First-principles data

Formula	Symmetry	Method	Remark	Energy of mixing from Ti2MnOs and Ti2MnBe in the Fm-3m structure [meV/atom]
Ti8Mn4BeOs3	Pm-3m, cubic	PBEsol	doubtful: it includes the strain energy of another functional's geometry	20.33